compound & case & functional & remark & result \\
\hline
reaction Ta((CH3)3CN)(N(CH3)2)(NH2)* → Ta((CH3)3CN)(HN(CH3)2)(NH)* on N-terminated ε-TaN(10-11) & - & RPBE//rev-vdW-DF2 & - & activation barrier from the adsorbed reactant 1.53 eV \\
trivalent Si center back-bonded to two Si atoms and one O atom near the Si(001)/HfO2 interface & 0.6 Å into the Si from interface 2, the lower (001) face of Si against HfO2, total charge 0, reaction: among the atoms of Si-F + H2O, a step that breaks Si-F, Hf-O, O-Hf, Hf-O and O-H and forms Si-O, O-Hf, O-H, Hf-F and Hf-O & hybrid DFT (HSE06) & one path at one site in one model; a more direct path may be much lower; an end point may not be fully relaxed; more than one step, with one saddle converged; not checked against measurements & energy of the transition state relative to the neutral passivated site alone and H2O in the gas 1.05 eV \\